Simulation summary

Crystal & Space group & Functional & Result \\
\hline
monoclinic TiZrZn$_{4}$O$_{8}$ & C2/m, monoclinic & r2SCAN & electrons per atom (filled shells, Zn 3d) 9.9; band centre from the valence band top (filled shells, Zn 3d) -4.75 eV; electrons per atom (filled shells, Zr 4d) 1.8; band centre from the valence band top (filled shells, Zr 4d) -4.18 eV; electrons per atom (filled shells, Ti 3d) 1.9; band centre from the valence band top (filled shells, Ti 3d) -3.82 eV \\
orthorhombic Ga$_{5}$FeSc$_{3}$ & Amm2, orthorhombic & r2SCAN & plasma frequency 2.35 eV; rms Fermi velocity 2.94 ×10⁵ m/s; resistivity times mean free path 28.7 ×10⁻¹⁶ Ω m²; lowest plasma frequency 2.19 eV; highest plasma frequency 2.56 eV; resistivity times mean free path along best axis 25.9 ×10⁻¹⁶ Ω m² \\
triclinic C$_{7}$H$_{14}$N$_{4}$OS & P$\bar{1}$, triclinic & r2SCAN+rVV10 & distance to the next valence band 0.05 eV \\
orthorhombic Y$_{3}$LaB$_{24}$ & Cmmm, orthorhombic & r2SCAN & field gradient Vzz (La) 0.28 ×10²¹ V/m²; field gradient's asymmetry (La) 0.30; quadrupole coupling size (La) 1.40 MHz; highest NQR line (La) 0.297 MHz \\
NiFeCrO4 & P21 & r2SCAN+U & formation energy -1.75 eV/atom \\
tetragonal LaLiKTe$_{4}$ & P4/nmm, tetragonal & r2SCAN+rVV10 & electrons per atom (filled shells, K 3p) 6.0; band centre from the Fermi level (filled shells, K 3p) -13.62 eV; electrons per atom (filled shells, La 5d) 2.0; electrons per atom (filled shells, La 4f) 0.2; band centre from the Fermi level (filled shells, La 4f) -1.69 eV; electrons per atom (filled shells, Te 5s) 1.8 \\
CsNa2Cd2Cl7 & I4/mmm & r2SCAN+rVV10 & field gradient Vzz (Cs) -1.77 ×10²¹ V/m²; field gradient's asymmetry (Cs) 0.00; quadrupole coupling size (Cs) 0.147 MHz; highest NQR line (Cs) 0.031 MHz; field gradient Vzz (Na) 0.185 ×10²¹ V/m²; field gradient's asymmetry (Na) 0.00 \\
tetragonal AgBa$_{4}$P & P4/mmm, tetragonal & r2SCAN & mean interband ε2 from 800 to 2500 nm 15 \\
triclinic V$_{2}$TaHg$_{2}$S$_{6}$ & P$\bar{1}$, triclinic & r2SCAN+rVV10 & plasma frequency 2.14 eV; rms Fermi velocity 3.44 ×10⁵ m/s; resistivity times mean free path 56.2 ×10⁻¹⁶ Ω m²; lowest plasma frequency 0.71 eV; highest plasma frequency 3.50 eV; resistivity times mean free path along best axis 27.1 ×10⁻¹⁶ Ω m² \\
tetragonal Sn$_{2}$Cs$_{3}$I$_{2}$Cl$_{5}$ & I4/mmm, tetragonal & r2SCAN+rVV10 & band centre from the valence band top (filled shells, I 5p) -2.30 eV; electrons per atom (filled shells, Cl 3p) 5.6; band centre from the valence band top (filled shells, Cl 3p) -3.93 eV \\
monoclinic C$_{6}$H$_{6}$O$_{2}$S & P2$_{1}$/c, monoclinic & r2SCAN+rVV10 & mean Bader charge (C) 0.23 e; mean Bader charge (H) 0.17 e; mean Bader charge (O) -1.19 e; mean Bader charge (S) -0.06 e \\
monoclinic V$_{6}$Mg$_{2}$Cu$_{8}$BaO$_{26}$ & Pm, monoclinic & r2SCAN+U & electrons per atom (filled shells, O 2p) 5.0; band centre from the valence band top (filled shells, O 2p) -2.96 eV \\
monoclinic Cu$_{2}$CaSrH$_{6}$ & C2/c, monoclinic & r2SCAN & distance to the next valence band 0.16 eV \\
tetragonal AlGaCa$_{2}$ & P4/mmm, tetragonal & r2SCAN & plasma frequency 6.04 eV; rms Fermi velocity 8.86 ×10⁵ m/s; resistivity times mean free path 12.4 ×10⁻¹⁶ Ω m²; lowest plasma frequency 5.96 eV; highest plasma frequency 6.09 eV; resistivity times mean free path along best axis 12.1 ×10⁻¹⁶ Ω m² \\
La4SnBiTe2 & P2/m & r2SCAN+rVV10 & elastic constant (C46) 19.9 GPa \\
Lu2Mn2O7 & Fd-3m & r2SCAN+U & site moments (Mn) 2.69 μB \\